Calculated properties

LiHf<sub>2</sub>PTe<sub>2</sub> [No. 164]
functional: r²SCAN
bulk modulus: 62 GPa

Ti<sub>4</sub>Ni<sub>3</sub>Rh [No. 229]
functional: r²SCAN
net moment: 0.00 μB per atom

IrTeI [No. 147]
functional: r2SCAN+D4
volume: 27.5 Å³ per atom

NaLu<sub>2</sub>TaO<sub>6</sub> [No. 146]
functional: r2SCAN+rVV10
computed band gap: 4.38 eV